1. ordered Mg0.2Cd0.8Te in R3m, small hole polaron: r2SCAN+rVV10 (remark: no self-trapped carrier was found) self-trapping energy 0.00 eV
2. ZrO2, Si migration by the interstitial mechanism, monoclinic, charge +4: HSE06 (remark: this method missed its lab check) E_mig (within the (1 0 0) plane) 2.37 eV
3. Al2BaSb2O7 in R32, substitutional F on the O site (FO), site 3b at 0 0 0.5, in the growth that favours it most: r2SCAN with HSE06 band edges defect formation energy with EF halfway between the VBM and CBM 1.11 eV
4. MgCaSrSbAs in Cmc2_1, substitutional O on the Sb site (OSb): HSE06 (+1/0) level relative to the valence band maximum 1.27 eV, (+1/0) level's depth below the conduction band minimum 0.29 eV, (0/-1) level relative to the valence band maximum 1.48 eV, (0/-1) level's depth below the conduction band minimum 0.08 eV
5. AlZnAsS in R3m, missing Zn atom (VZn), in the growth that favours it most: r2SCAN with HSE06 band edges (remark: further charges may be stable) E_f(q = -1, EF = E_VBM) 2.49 eV, E_f(q = -2, EF = E_VBM) 3.63 eV
6. β-GeS2 in P2_1/c, substitutional Cl on the S site (ClS), site 4e at 0.22 0.04 0.38: r2SCAN+rVV10 with HSE06 band edges number of unpaired spins in charge state +1 0.00, number of unpaired spins in charge state 0 1, number of unpaired spins in charge state -1 0.00
7. zinc-blende GaAs in F-43m, N on As's site next to Se on As's site: r2SCAN (remark: the host may rearrange around N_As–Se_As(-1)) (+1/-1) level relative to the valence band maximum 1.07 eV
8. NbLa3O7 in Pnma, (110) surface plane, a half layer of O termination above O, O, 2 O, 2 O, 2 La, La2Nb2, 2 La, 2 O, 2 O, O, O, 2 O and O, from the bulk band edges: HSE06 CBM depth below vacuum 2.34 eV
9. Y2Ti3Si4 in P21/c, (010) surface, ending in YTi over Si: r2SCAN surface energy σ 1.96 J m-2
10. W2CuBiO8 in P-1, substitutional Eu on the Bi site (EuBi): r2SCAN with HSE06 band edges (remark: further charges may be stable; Its formation energy is below zero at every Fermi level, so either the crystal takes up this defect in bulk, or a competing phase that would limit it isn't listed) zero-phonon line (ZPL) for hole capture at q = -1 1.20 eV, lattice reorganization energy λ (h⁺ capture, initial q = -1) 0.25 eV, emission maximum assuming radiative hole capture by a center of charge -1 0.95 eV, emission bandwidth at 300 K for hole capture by a center of charge -1 0.27 eV
11. Sc2CaO4 in Fd-3m, Sc self-interstitial (Sc_i), in the growth that favours it most: r2SCAN with HSE06 band edges (remark: further charges may be stable) E_f(q = +3, EF = E_VBM) -10.87 eV, E_f(q = +2, EF = E_VBM) -6.30 eV
12. MgHg2 in I4/mmm, (001) surface, ending in Hg over Mg: r2SCAN surface energy σ 0.81 J m-2
13. CuGeAsS in R3m, Mg on Cu's site, in the growth that favours it most: r2SCAN with HSE06 band edges E_f(q = +1, EF = E_VBM) 0.61 eV, E_f(q = 0, EF = E_VBM) 0.98 eV
14. ordered Cd0.5Zn0.5S in P-4m2, substitutional Ni on the Zn site (NiZn), in the growth that favours it most: r2SCAN with HSE06 band edges defect formation energy with EF halfway between the VBM and CBM 0.45 eV
15. α-KHF2, substitutional S on the F site (SF): HSE06 (remark: further charges may be stable) (0/-1) level relative to the valence band maximum 5.24 eV, (0/-1) level's depth below the conduction band minimum 4.16 eV
16. ErZnTl in P63/mmc, (11-24) surface, ending in ErZnTl over ErZnTl: r2SCAN surface energy σ 1.05 J m-2
17. pucherite (VBiO4), (001) surface plane, O termination above O and BiV, from the bulk band edges: HSE06 valence band maximum below the vacuum level 8.24 eV
18. CdPt5As in P4/mmm: r2SCAN density of states at the Fermi energy including spin-orbit interaction 0.43 per eV per atom
19. NbLi3O4 in P2/c, substitutional Mn on the Li site (MnLi), site 2f at 0.5 0.87 0.25: r2SCAN with HSE06 band edges (remark: further charges may be stable) zero-phonon energy for electron capture at a centre of charge +3 2.96 eV, Franck–Condon shift for electron capture at charge +3 1.34 eV, mean phonon energy Eph for capture of an electron by the +3 charge state 61 meV, lower limit of the Huang-Rhys parameter for electron capture at q = +3 21.8, classical barrier for electron capture by multiphonon emission at a center of charge +3 0.49 eV, Eem (radiative e⁻ capture, initial charge +3) 1.62 eV
20. TiPr3Sb5 in P6_3/mcm, (10-11) surface plane, PrSb termination above Sb: r2SCAN+rVV10 electron work function 3.97 eV
21. GaPtLa in Pnma, (100) surface plane, La termination above Ga: r2SCAN electron work function 2.41 eV
22. MgSr2BaSi2O8 in P-3m1, substitutional Al on the Mg site (AlMg), in the growth that favours it most: r2SCAN with HSE06 band edges (remark: further charges may be stable) defect formation energy with EF halfway between the VBM and CBM -0.12 eV
23. As2Se3 in Pnma, interstitial H, in the growth that favours it most: r2SCAN+rVV10 with HSE06 band edges (remark: The perfect crystal gains by a distortion that a defect or a carrier set off in another calculation, so it is probably unstable at 0 K, and these numbers are for the undistorted form) E_f(q = +1, EF = E_VBM) 0.38 eV, E_f(q = -1, EF = E_VBM) 2.13 eV
24. Zn2BaF6 in P-31m, (11-20) surface plane, 2 F termination above F, from the bulk band edges: HSE06 valence band maximum below the vacuum level 9.13 eV
25. kesterite ZnAg2GeS4, missing Ag atom (VAg), site 2c at 0 0.5 0.25: r2SCAN with HSE06 band edges (0/-1) level relative to the valence band maximum 0.12 eV, (0/-1) level's depth below the conduction band minimum 2.04 eV
26. Na2B12I12 in P-1, missing I atom (VI), site 2i at 0.33 0.49 0.24, in equilibrium with the phases into which the crystal would decompose: r2SCAN+rVV10 with HSE06 band edges E_f(q = +1, EF = E_VBM) 1.46 eV, E_f(q = 0, EF = E_VBM) 1.80 eV, E_f(q = -1, EF = E_VBM) 4.49 eV
27. ZrGeTe4 in Cmc2_1, substitutional As on the Te site (AsTe), site 4a at 0 0.48 0.47: r2SCAN+rVV10 with HSE06 band edges (0/-1) level relative to the valence band maximum 0.02 eV, (0/-1) level's depth below the conduction band minimum 0.72 eV
28. Au2ThSi2 in I4/mmm, (103) surface plane, Au termination above Si: r2SCAN scalar surface stress ½ Tr f (positive if tensile) 2.0 N/m
29. Cu2O3 in Fdd2, Cu self-interstitial (Cu_i): r2SCAN with HSE06 band edges (remark: further charges may be stable) zero-phonon energy for electron capture at a centre of charge +3 1.01 eV, Franck–Condon shift for electron capture at charge +3 0.05 eV, Eem (radiative e⁻ capture, initial charge +3) 0.97 eV, luminescence band width at 300 K for capture of an electron by the defect with charge +3 0.12 eV
30. 4H-SiC, Si-vacancy-assisted migration of Si-site P, q=+1: HSE06 (remark: The program warned of excitonic_instability at the lowest form or on the highest hop, so an electronic state may not be the lowest; At the highest saddle the closed shell isn't the lowest electronic state; If the spin changes on the way, to 2 unpaired electrons, the barrier in r2SCAN could be as low as 5.53 eV; If the spin changes on the way, to 2 unpaired electrons, the barrier in HSE06 could be as low as 6.24 eV; this method missed its lab check) E_mig (within the (0 0 1) plane) 6.96 eV
31. Ag3PO4 in I-42m, (110) surface plane, a half layer of Ag termination above O, from the bulk band edges: HSE06 valence band maximum below the vacuum level 7.23 eV
32. double perovskite MoFeCa2O6, (001) surface plane, 2 O termination above FeMo, from the bulk band edges: r2SCAN+U valence band maximum below the vacuum level 4.85 eV